compound & space group & method & result \\
\hline
Ta2Nb5Pt & I4/mmm & r²SCAN & interband contribution to ε$_{2}$ at 0.5 eV 94; interband contribution to ε$_{2}$ at 0.75 eV 84; interband contribution to ε$_{2}$ at 1 eV 69; interband contribution to ε$_{2}$ at 1.25 eV 50; interband contribution to ε$_{2}$ at 1.5 eV 39; interband contribution to ε$_{2}$ at 2 eV 28 \\
Sc$_{2}$PtGa$_{3}$ & P3m1 & r²SCAN & interband contribution to ε$_{2}$ at 3 eV 15; interband contribution to ε$_{2}$ at 5 eV 9.9 \\
Zr3Pt3Zn2Al & Amm2 & r²SCAN & interband contribution to ε$_{2}$ at 3 eV 13; interband contribution to ε$_{2}$ at 5 eV 11 \\
SmNiP & P63/mmc & r²SCAN & interband contribution to ε$_{2}$ at 3 eV 6.4; interband contribution to ε$_{2}$ at 5 eV 8.5 \\
NaCl-type CeO & - & r2SCAN+U & interband contribution to ε$_{2}$ at 0.5 eV 44; interband contribution to ε$_{2}$ at 0.75 eV 21; interband contribution to ε$_{2}$ at 1 eV 9.2; interband contribution to ε$_{2}$ at 1.25 eV 14; interband contribution to ε$_{2}$ at 1.5 eV 11; interband contribution to ε$_{2}$ at 2 eV 5.7 \\
RhGa$_{2}$Al$_{6}$ & P$\bar{6}$2m & r²SCAN & interband contribution to ε$_{2}$ at 0.5 eV 43; interband contribution to ε$_{2}$ at 0.75 eV 28; interband contribution to ε$_{2}$ at 1 eV 42; interband contribution to ε$_{2}$ at 1.25 eV 26; interband contribution to ε$_{2}$ at 1.5 eV 25; interband contribution to ε$_{2}$ at 2 eV 48 \\
La2FeZnC & P4/mmm & r²SCAN & interband contribution to ε$_{2}$ at 3 eV 8.4; interband contribution to ε$_{2}$ at 5 eV 6.3 \\
Mg6In2Ga & P-62m & r²SCAN & interband contribution to ε$_{2}$ at 3 eV 9.5; interband contribution to ε$_{2}$ at 5 eV 1.6 \\
Sr2Au4Ge3As & P-4m2 & r²SCAN & interband contribution to ε$_{2}$ at 3 eV 10; interband contribution to ε$_{2}$ at 5 eV 6.8 \\
Ca$_{2}$RhBi$_{2}$ & C2/m & r2SCAN+rVV10 & interband contribution to ε$_{2}$ at 0.5 eV 36; interband contribution to ε$_{2}$ at 0.75 eV 32; interband contribution to ε$_{2}$ at 1 eV 18; interband contribution to ε$_{2}$ at 1.25 eV 13; interband contribution to ε$_{2}$ at 1.5 eV 13; interband contribution to ε$_{2}$ at 2 eV 12 \\
BaAu10Bi & Pmmm & r²SCAN & interband contribution to ε$_{2}$ at 0.5 eV 56; interband contribution to ε$_{2}$ at 0.75 eV 52; interband contribution to ε$_{2}$ at 1 eV 42; interband contribution to ε$_{2}$ at 1.25 eV 34; interband contribution to ε$_{2}$ at 1.5 eV 27; interband contribution to ε$_{2}$ at 2 eV 15 \\
IrPtGe$_{6}$S$_{2}$ & P$\bar{1}$ & r²SCAN & interband contribution to ε$_{2}$ at 0.5 eV 18; interband contribution to ε$_{2}$ at 0.75 eV 14; interband contribution to ε$_{2}$ at 1 eV 13; interband contribution to ε$_{2}$ at 1.25 eV 14; interband contribution to ε$_{2}$ at 1.5 eV 13; interband contribution to ε$_{2}$ at 2 eV 19 \\
Zr$_{3}$Pd & Pm$\bar{3}$n & r²SCAN & interband contribution to ε$_{2}$ at 3 eV 8.3; interband contribution to ε$_{2}$ at 5 eV 9.6 \\
BaRuIn4 & Pmma & r²SCAN & interband contribution to ε$_{2}$ at 3 eV 13; interband contribution to ε$_{2}$ at 5 eV 7.2 \\
CaAg$_{2}$Au$_{4}$Ge & R$\bar{3}$m & r²SCAN & interband contribution to ε$_{2}$ at 0.5 eV 43; interband contribution to ε$_{2}$ at 0.75 eV 48; interband contribution to ε$_{2}$ at 1 eV 42; interband contribution to ε$_{2}$ at 1.25 eV 45; interband contribution to ε$_{2}$ at 1.5 eV 39; interband contribution to ε$_{2}$ at 2 eV 20 \\
Ag3Au12Sn & P4/mmm & r²SCAN & interband contribution to ε$_{2}$ at 3 eV 7.8; interband contribution to ε$_{2}$ at 5 eV 4.7 \\